Simulation summary

| Crystal | Case | Method | Remark | Vertical level above valence band of amorphous HfO2 (charge +1 to 0) [eV] | Relaxation energy after the vertical transition (charge +1 to 0) [eV] | Mass-weighted displacement ΔQ between the charge states (+1/0) [amu^½ Å] |
|---|---|---|---|---|---|---|
| Al_Hf near the a-HfO2/a-Al2O3 interface | d = 5.5 Å from interface 2 into a-HfO2, local coordination 6 × O | hybrid DFT (HSE06) | one site in one model; a metastable level; involves a charge at which the stack's own anions bond to each other; this method missed its lab check; includes rebonding | 5.38 | 3.98 | 6.0 |